Computed values

a-SiO2 with an OH site density of 4.1 sites/nm², MoO2Cl2 adsorbed on a full inhibitor layer of aniline (bound by aniline + OH* → C6H6N* + H2O; 3.4 per nm²), A = 1.45 nm² per cell by optB88-vdW//r2SCAN+rVV10 (remark: not checked against measurements; one patch of a glass that a learned potential made; the slab has a lower form) → molecular adsorption energy (negative if bound) -0.71 eV
amorphous Si2N2O substrate exposing 1.7 NH2, 3.4 OH and 3.4 NH sites per square nanometer, MoF6 adsorbed, A = 1.18 nm² per cell by ωB97M-V//r2SCAN+rVV10 (remark: not checked against measurements; includes a surface proton's move; one patch of a glass that a learned potential made; the slab has a lower form) → molecular adsorption energy (negative if bound) -1.15 eV
amorphous Ta2O5 with 4.7 OH per nm², HfCl4 adsorbed on a full inhibitor layer of butylphosphonic acid (bound by BuPO3H2 + OH* → PC4H10O3* + H2O; 4.7 per nm²), less one molecule per cell,, 1.27 nm² cell by rev-vdW-DF2//r2SCAN+rVV10 (remark: not checked against measurements; includes a rearrangement of the surface; one patch of a glass that a learned potential made; the reference layer relaxed to a lower form; the slab has a lower form) → molecular adsorption energy (negative if bound) -1.36 eV
bare Ru(0001) slab, tricarbonyl(1,3-cyclohexadiene)ruthenium adsorbed on a full inhibitor layer of 3-hexyne (bound by hexyne → C6H9* + ½ H2; 3.2 per nm²), less one molecule per cell,, A = 1.57 nm² per cell by optB88-vdW//r2SCAN+rVV10 (remark: not checked against measurements; it binds more strongly between the inhibitors) → molecular adsorption energy (negative if bound) -0.71 eV
bare W(110) slab, tetrakis(dimethylamido)hafnium adsorbed on a full inhibitor layer of methanethiol (bound by MeSH → CH3S* + ½ H2; 8.1 per nm²), A = 1.48 nm² per cell by optB88-vdW//r2SCAN+rVV10 (remark: not checked against measurements) → molecular adsorption energy (negative if bound) -0.94 eV
clean TiN (100) facet, (2,4-dimethylpentadienyl)(ethylcyclopentadienyl)ruthenium adsorbed on a full inhibitor layer of butylphosphonic acid (bound by BuPO3H2 → PC4H10O3* + ½ H2; 5.6 per nm²), A = 1.78 nm² per cell by r2SCAN+rVV10 (remark: not checked against measurements; its electronic state is in doubt) → molecular adsorption energy (negative if bound) -0.47 eV
Si(100) (2×1) reconstructed surface with every dimer atom capped by one H, (1-ethyl-1,4-cyclohexadiene)(ethylbenzene)ruthenium adsorbed, A = 1.18 nm² per cell by rev-vdW-DF2//r2SCAN+rVV10 (remark: not checked against measurements) → molecular adsorption energy (negative if bound) -0.62 eV
a-HfO2 with an OH site density of 6.7 sites/nm², (cyclopentadienyl)tris(dimethylamido)hafnium adsorbed on a full inhibitor layer of pyrrole (bound by pyrrole + OH* → C4H4N* + H2O; 3.3 per nm²), A = 1.19 nm² per cell by r2SCAN+rVV10 (remark: not checked against measurements; one patch of a glass that a learned potential made) → molecular adsorption energy (negative if bound) -1.01 eV